Simulation summary

BaMgBe4(10-11) (P6/mmm, #191) / GGA-PBEsol / work function: 3.2 eV